We ran r2SCAN+U on Ge2V2O7 (space group C2/c) and found that its hole effective mass along b is 16 m0 and its hole effective mass at 23° from the normal to the ab plane is 45 m0.
When KPPdS4 (space group I4/mcm, #140) is calculated with r2SCAN+rVV10, the m* of holes parallel to the (001) plane is 3.3 m0 and the m_h* (∥ c) is 1.2 m0.
When F4NiRa (space group Cmc21, #36) is calculated with r2SCAN+U, the m_h* (∥ c) is 8.0 m0.
We ran r²SCAN on Ba3Y2UO9 (space group P-3m1) and found that its m* of holes parallel to the (001) plane is 1.6 m0 and its m_h* (∥ c) is 2.5 m0.
We ran r²SCAN on Hf2ON2 (space group P1) and found that its hole effective mass along a direction 4° from [101] is 1.1 m0, its hole effective mass along a direction 11° from [011] is 2.8 m0 and its hole effective mass along a direction 11° from [110] is 5.0 m0.
We ran r²SCAN on B3Se10Tl3 (space group P-1, #2) and found that its hole effective mass along a direction 13° from [1−10] is 1.2 m0, its hole effective mass along a direction 28° from [110] is 2.2 m0 and its m_h* (8° from c) is 3.3 m0.
When C8H6CuN8 (space group C2/c, #15) is calculated with r2SCAN+rVV10, the hole effective mass along b is 4.0 m0, the effective hole mass along a direction 12° from the a axis is 14 m0 and the hole effective mass at 12° from the normal to the ab plane is 25 m0.
We ran r²SCAN on Rb2NpTa3O12 (space group R-3m) and found that its m* of holes parallel to the (001) plane is 2.5 m0 and its m_h* (∥ c) is 4.0 m0.